clean Mo(110), surface Mo atom (bonded to H and 10 Mo, and to C and In of the adsorbate; 0.3 Å above the adsorbate-free surface's top heavy atom) beside the adsorbed product of the step InMe3 → InMe2* + Me*, adsorbed at a surface density of 0.89 × 10¹⁴ per cm² by r²SCAN on r²SCAN+rVV10 geometries (remark: the product may have lower forms) => initial-state Bader charge of Mo (no core hole) 0.29 e, Bader charge of Mo with the core hole (hole charge included) -0.16 e